1. amorphous SiO2 with 4.1 OH/nm², reaction O-H* + AsH3 → O-AsH2* + H2, surface cell area 1.45 nm²: r2SCAN+rVV10 (remark: one patch of a glass that a learned potential made; the slab has a lower form) length of the new As-O bond in the product 1.83 Å
2. amorphous Al2O3 with 7.2 OH per nm², reaction O-H* + AsH3 → O-AsH2* + H2, 1.11 nm² cell: r2SCAN+rVV10 (remark: a product has no bond to the surface, and might desorb; includes a surface proton's move; one patch of a glass that a learned potential made; the slab has a lower form) length of the new As-O bond in the product 1.88 Å